According to PBEsol, In on the Ba site in BaSnO2 (P4mm, no. 99) (x_In = 12.5%) (remark: doubtful) has a net spin magnetisation per cell of 0.082 μ_B and a highest spin magnetic moment among all atomic sites of 0.016 μ_B.
At the PBE+D3 level, P on the S site (site 3 of 3) in Sn2S3Se (P3m1, no. 156) (site fraction 1/12) (remark: doubtful: the moment doesn't fit the electron count, so bands are partly filled on this k-mesh) shows a net spin magnetisation per cell of 0.876 μ_B and a highest spin magnetic moment among all atomic sites of 0.180 μ_B.
According to PBEsol, a neutral missing N atom (site 4 of 6) in GaAlN2 (P3m1, no. 156) (periodic cell with 48 atoms) (remark: doubtful) has a net spin magnetisation per cell of 0.188 μ_B and a highest spin magnetic moment among all atomic sites of 0.026 μ_B.
According to mBJ, N on the O site in ZnO (Imm2, no. 44) (25% N-doped, under -4.5% (110) epitaxial strain) (remark: doubtful) has a net spin magnetisation per cell of 1 μ_B.
According to HSE03, N on the O site (next to 1 Fe) in Ruddlesden–Popper Sr2FeO3F (x_N = 16.7%) has a net spin magnetisation per cell of 9 μ_B and a highest spin magnetic moment among all atomic sites of 4.163 μ_B.
At the PBE level, a neutral missing Br atom (4-fold site) in KSn2Br5 (I4/mcm, no. 140) (periodic cell with 32 atoms) (remark: doubtful) shows a net spin magnetisation per cell of 0.482 μ_B and a highest spin magnetic moment among all atomic sites of 0.105 μ_B.
According to r2SCAN, C on the N site (next to 3 Al and 3 Y) in Y2ScAlN4 (R-3m, no. 166) (site fraction 1/16) has a net spin magnetisation per cell of 1 μ_B and a highest spin magnetic moment among all atomic sites of 0.423 μ_B.
According to PBEsol, Se on the Br site in Th2N2BrCl (P21/m, no. 11) (site fraction 1/4) (remark: doubtful: the moment doesn't fit the electron count, so bands are partly filled on this k-mesh) has a net spin magnetisation per cell of 0.635 μ_B and a highest spin magnetic moment among all atomic sites of 0.142 μ_B.